First-principles data

We ran r²SCAN+rVV10 on FrNaCdSe$_2$ in I$\bar{4}$m2, #119 and found that its d$_{NN}$(Cd–Se) is 2.75 angstrom, its d$_{NN}$(Na–Se) is 2.75 angstrom and its d$_{NN}$(Fr–Se) is 3.87 angstrom. We ran r2SCAN meta-GGA on Pd6Cu2Ga in Fmmm and found that its d$_{NN}$(Pd–Cu) is 2.55 angstrom and its d$_{NN}$(Pd–Ga) is 2.56 angstrom. We ran r2SCAN meta-GGA on LiAgPuF$_6$ in P$\bar{3}$1c, #163 and found that its d$_{NN}$(Li–F) is 2.04 angstrom, its d$_{NN}$(Pu–F) is 2.17 angstrom and its d$_{NN}$(Ag–F) is 2.44 angstrom. We ran r²SCAN+U+rVV10 on tetragonal Rb2WBr2F4 in I4/mmm, #139 and found that its d$_{NN}$(W–F) is 1.95 angstrom, its d$_{NN}$(W–Br) is 2.58 angstrom and its d$_{NN}$(Rb–F) is 3.30 angstrom. We ran r2SCAN meta-GGA on Ra$_2$ScNbO$_6$ in Fm$\bar{3}$m, #225 and found that its d$_{NN}$(Nb–O) is 2.02 angstrom, its d$_{NN}$(Sc–O) is 2.15 angstrom and its d$_{NN}$(Ra–O) is 2.95 angstrom. We ran r2SCAN meta-GGA on BaPdPtSn in R3m, #160 and found that its d$_{NN}$(Pt–Sn) is 2.70 angstrom, its d$_{NN}$(Pd–Sn) is 2.72 angstrom and its d$_{NN}$(Ba–Pd) is 3.28 angstrom. When Cs3NpBr6 in P21/c is calculated with r²SCAN+U, the d$_{NN}$(Np–Br) is 2.90 angstrom and the d$_{NN}$(Cs–Br) is 3.53 angstrom. We ran r2SCAN meta-GGA on Zr$_6$RhAs$_2$ in P$\bar{6}$2m, #189 and found that its d$_{NN}$(Zr–Rh) is 2.65 angstrom and its d$_{NN}$(Zr–As) is 2.87 angstrom. When TlAg$_2$(CO$_3$)$_2$ in P$\bar{1}$, #2 is calculated with r2SCAN meta-GGA, the d$_{NN}$(C–O) is 1.27 angstrom, the d$_{NN}$(Ag–O) is 2.14 angstrom and the d$_{NN}$(Tl–O) is 2.78 angstrom. We ran r²SCAN+U+rVV10 on Ag$_2$VBr$_6$ in C2/c, #15 and found that its d$_{NN}$(V–Br) is 2.29 angstrom and its d$_{NN}$(Ag–Br) is 2.49 angstrom. When Rb$_3$LaO$_3$ in Imma, #74 is calculated with r2SCAN meta-GGA, the d$_{NN}$(La–O) is 2.26 angstrom and the d$_{NN}$(Rb–O) is 2.72 angstrom. We ran r2SCAN meta-GGA on ordered SrIn$_{0.75}$Al$_{0.25}$ in Pmm2, #25 and found that its d$_{NN}$(In–Al) is 2.95 angstrom, its d$_{NN}$(In–In) is 3.03 angstrom, its d$_{NN}$(Sr–In) is 3.45 angstrom and its d$_{NN}$(Sr–Al) is 3.47 angstrom. When Pb$_2$CeS$_4$ in Pbam, #55 is calculated with r²SCAN+rVV10, the d$_{NN}$(Ce–S) is 2.70 angstrom and the d$_{NN}$(Pb–S) is 2.86 angstrom. When Ca$_4$PdPt$_2$Ag in R$\bar{3}$m, #166 is calculated with r2SCAN meta-GGA, the d$_{NN}$(Ca–Pd) is 2.98 angstrom, the d$_{NN}$(Ca–Pt) is 3.01 angstrom and the d$_{NN}$(Ca–Ag) is 3.07 angstrom. When Pt$_6$TlSn in P4/mmm, #123 is calculated with r2SCAN meta-GGA, the d$_{NN}$(Pt–Pt) is 2.82 angstrom, the d$_{NN}$(Pt–Sn) is 2.82 angstrom and the d$_{NN}$(Pt–Tl) is 2.86 angstrom. When MoCrCo in Imma, #74 is calculated with r2SCAN meta-GGA, the d$_{NN}$(Cr–Cr) is 2.31 angstrom, the d$_{NN}$(Cr–Co) is 2.37 angstrom and the d$_{NN}$(Mo–Co) is 2.74 angstrom. We ran r2SCAN meta-GGA on Sr2PdGa3Sn4 in P-4m2 and found that its d$_{NN}$(Ga–Sn) is 2.67 angstrom, its d$_{NN}$(Pd–Sn) is 2.75 angstrom and its d$_{NN}$(Sr–Pd) is 3.48 angstrom. When La$_2$ZnGe$_3$ in Fmmm, #69 is calculated with r2SCAN meta-GGA, the d$_{NN}$(Zn–Ge) is 2.40 angstrom and the d$_{NN}$(La–Ge) is 3.29 angstrom. When La$_3$InSe$_6$ in Cmc2$_1$, #36 is calculated with r²SCAN+rVV10, the d$_{NN}$(In–Se) is 2.56 angstrom and the d$_{NN}$(La–Se) is 2.93 angstrom. When BeMnPaO$_5$ in C2/c, #15 is calculated with r²SCAN+U, the d$_{NN}$(Be–O) is 1.63 angstrom, the d$_{NN}$(Mn–O) is 1.89 angstrom and the d$_{NN}$(Pa–O) is 2.21 angstrom. When Sc$_6$SnTe$_5$ in C2/m, #12 is calculated with r²SCAN+rVV10, the d$_{NN}$(Sc–Sn) is 2.84 angstrom and the d$_{NN}$(Sc–Te) is 2.93 angstrom. When KIF$_2$ in R$\bar{3}$m, #166 is calculated with r2SCAN meta-GGA, the d$_{NN}$(I–F) is 2.11 angstrom and the d$_{NN}$(K–F) is 2.72 angstrom. We ran r2SCAN meta-GGA on CaYRh$_2$In$_4$ in Amm2, #38 and found that its d$_{NN}$(Rh–In) is 2.76 angstrom, its d$_{NN}$(Ca–Rh) is 2.86 angstrom and its d$_{NN}$(Y–Rh) is 2.88 angstrom. When K4TlPu3Se8 in R-3m is calculated with r²SCAN+rVV10, the d$_{NN}$(Pu–Se) is 2.90 angstrom, the d$_{NN}$(Tl–Se) is 3.03 angstrom and the d$_{NN}$(K–Se) is 3.22 angstrom. We ran r²SCAN+rVV10 on rhombohedral rubidium lithium bismuth iodide (RbLi2BiI6) in R-3, #148 and found that its d$_{NN}$(Li–I) is 2.97 angstrom, its d$_{NN}$(Bi–I) is 3.08 angstrom and its d$_{NN}$(Rb–I) is 3.62 angstrom. When SrCaAg2I6 in R-3 is calculated with r²SCAN+rVV10, the d$_{NN}$(Ag–I) is 2.76 angstrom, the d$_{NN}$(Ca–I) is 3.10 angstrom and the d$_{NN}$(Sr–I) is 3.24 angstrom. When VPd3 in Pmmn is calculated with r2SCAN meta-GGA, the d$_{NN}$(V–Pd) is 2.69 angstrom and the d$_{NN}$(Pd–Pd) is 2.72 angstrom. When Ba$_3$Rh$_4$Cu$_2$ in C2/m, #12 is calculated with r2SCAN meta-GGA, the d$_{NN}$(Rh–Rh) is 2.54 angstrom, the d$_{NN}$(Rh–Cu) is 2.57 angstrom, the d$_{NN}$(Ba–Rh) is 2.93 angstrom and the d$_{NN}$(Ba–Cu) is 3.20 angstrom. When Ti$_4$Pd$_2$Pt$_3$ in C2/m, #12 is calculated with r2SCAN meta-GGA, the d$_{NN}$(Ti–Pt) is 2.62 angstrom and the d$_{NN}$(Ti–Pd) is 2.69 angstrom. When Fr$_2$RbMoF$_6$ in Fm$\bar{3}$m, #225 is calculated with r²SCAN+U, the d$_{NN}$(Mo–F) is 2.07 angstrom, the d$_{NN}$(Rb–F) is 2.68 angstrom and the d$_{NN}$(Fr–F) is 3.37 angstrom. We ran r²SCAN+rVV10 on Ba8PN2 in C2/m and found that its d$_{NN}$(Ba–N) is 2.44 angstrom and its d$_{NN}$(Ba–P) is 3.13 angstrom. We ran r²SCAN+rVV10 on K$_2$BiAlTe$_4$ in I$\bar{4}$2m, #121 and found that its d$_{NN}$(Al–Te) is 2.66 angstrom, its d$_{NN}$(Bi–Te) is 3.03 angstrom and its d$_{NN}$(K–Te) is 3.54 angstrom.